First-principles data

| formula | space group | functional | result |
|---|---|---|---|
| ordered Hf<sub>1.5</sub>Zr<sub>0.5</sub>Rh | No. 123 | PET-OMAD-S (machine-learned potential) | shear modulus (Hill average) 47.54 GPa; Young's modulus (Hill average) 127.6 GPa; elastic constant C11 188.6 GPa; elastic constant C12 133.4 GPa; elastic constant C13 100.3 GPa; elastic constant C33 175.7 GPa |
| ScMo5 | C2/m | MACE-MPA-0 (machine-learned potential) | shear modulus (Hill average) 90.85 GPa; Young's modulus (Hill average) 243.5 GPa; Poisson's ratio (Hill average) 0.340; longitudinal speed of sound in a polycrystal 6.502 km/s; transverse speed of sound in a polycrystal 3.201 km/s; elastic Debye temperature 421.4 K |
| Ta3W | P4/mmm | PET-MAD-S 1.6 (machine-learned potential) | shear modulus (Hill average) 43.36 GPa; Young's modulus (Hill average) 119.2 GPa; energy of mixing from W and Ta in the Im-3m structure -32.91 meV/atom; Poisson's ratio (Hill average) 0.374; longitudinal speed of sound in a polycrystal 3.534 km/s; transverse speed of sound in a polycrystal 1.583 km/s |
| SrLaAsS | R3m | MACE-MPA-0+D3(BJ) (machine-learned potential) | shear modulus (Hill average) 35.92 GPa; Young's modulus (Hill average) 89.09 GPa; elastic constant C11 103.9 GPa; elastic constant C12 30.38 GPa; elastic constant C13 40.21 GPa; elastic constant C33 85.03 GPa |
| TiV<sub>3</sub>O<sub>6</sub> | No. 146 | SevenNet-l3i5 (machine-learned potential) | shear modulus (Hill average) 35.71 GPa; Young's modulus (Hill average) 99.83 GPa; highest zone-centre vibration of the computed cell 536.2 cm⁻¹; energy of mixing from V2O3 and Ti2O3 in the R-3c structure -43.16 meV/atom; Poisson's ratio (Hill average) 0.398; longitudinal speed of sound in a polycrystal 6.771 km/s |
| HfNi<sub>2</sub>Si<sub>2</sub> | No. 129 | PET-OMat-S (machine-learned potential) | shear modulus (Hill average) 68.34 GPa; Young's modulus (Hill average) 180.9 GPa; elastic constant C11 237.9 GPa; elastic constant C12 122.4 GPa; elastic constant C13 145.7 GPa; elastic constant C33 234.7 GPa |
| Ti<sub>3</sub>Co<sub>2</sub>Cu | No. 164 | EAM (force field) | shear modulus (Hill average) 31.16 GPa; Young's modulus (Hill average) 86.27 GPa; elastic constant C11 212.1 GPa; elastic constant C12 94.39 GPa; elastic constant C13 66.54 GPa; elastic constant C33 239.7 GPa |
| ordered CsPbI<sub>0.5</sub>Br<sub>2.5</sub> | No. 8 | PET-OMAD-S (machine-learned potential) | shear modulus (Hill average) 6.84 GPa; Young's modulus (Hill average) 18.00 GPa; highest zone-centre vibration of the computed cell 138.6 cm⁻¹; energy of mixing from CsPbI3 and CsPbBr3 in the Cmcm structure 1.684 meV/atom; Poisson's ratio (Hill average) 0.315; longitudinal speed of sound in a polycrystal 2.206 km/s |